Simulation summary

Within REBO (force field), a sheet of MoS2 (-2% uniaxial strain along a shortest lattice vector) is found to have an energy relative to the unstrained structure of 5.132 meV per atom and an in-plane uniaxial stress (+ tensile, − compressive) of -2.885 N/m. Within PBE, hexagonal-diamond Ge in P63/mmc (+2% uniaxial strain along [11-20]) is found to have an energy relative to the unstrained structure of 2.843 meV per atom and a σ (uniaxial, tension positive) of 2.121 GPa. Within LDA, Sn₃SiGe₂ in Imm2, no. 44 (+2% biaxial strain in the (001) plane, other dimensions held) is found to have an energy relative to the unstrained structure of 8.509 meV per atom and a mean in-plane stress (negative in compression) of 2.428 GPa. Within PBEsol, PtPdNi₂Si₄ in Pm, no. 6 (+1.6% biaxial strain in the (010) plane) (remark: doubtful) is found to have an energy relative to the unstrained structure of 4.016 meV per atom. Within GFN1-xTB (tight binding), GeSi2N4 in Cc (+1% biaxial strain in the (010) plane, other dimensions held) is found to have an energy relative to the unstrained structure of 2.879 meV per atom and a mean in-plane stress (negative in compression) of 4.186 GPa. Within PBE, GeSiO4 in P21 (-1.5% biaxial strain in the (001) plane) is found to have an energy relative to the unstrained structure of 1.597 meV per atom and a mean in-plane stress (negative in compression) of -0.799 GPa. Within SevenNet-0 (machine-learned potential), ordered W₀.₅Mo₀.₅N in P3m1, no. 156 (+0.75% biaxial strain in the (11-20) plane) is found to have an energy relative to the unstrained structure of 1.760 meV per atom and a mean in-plane stress (negative in compression) of 3.168 GPa. ordered W₀.₅Mo₀.₅Se₀.₂₅S₁.₇₅ in Cm, no. 8 (+2% biaxial strain in the (100) plane) was studied in PET-OMat-S+D3(BJ) (machine-learned potential), where its energy relative to the unstrained structure equals 11.15 meV per atom and its mean in-plane stress (negative in compression) equals 4.919 GPa. sodium bismuth sulfide in R3̄m, no. 166 (+1.6% biaxial strain in the (0001) plane, other dimensions held) was studied in PET-MAD-S 1.6 (machine-learned potential), where its energy relative to the unstrained structure equals 4.339 meV per atom and its mean in-plane stress (negative in compression) equals 1.752 GPa. cubic LaAlO3 in Pm-3m (+1.5% biaxial strain in the (001) plane, other dimensions held) was studied in PBEsol, where its energy relative to the unstrained structure equals 6.989 meV per atom and its mean in-plane stress (negative in compression) equals 6.786 GPa. Mg3ZnO4 in Imm2 (+2% uniaxial strain along [100]) was studied in MACE-MPA-0 (machine-learned potential), where its energy relative to the unstrained structure equals 1.020 meV per atom and its σ (uniaxial, tension positive) equals 1.402 GPa. titanium dioxide in Fd3̄m, no. 227 (+2.4% biaxial strain in the (001) plane) was studied in GFN1-xTB (tight binding), where its energy relative to the unstrained structure equals 4.245 meV per atom and its mean in-plane stress (negative in compression) equals 1.351 GPa.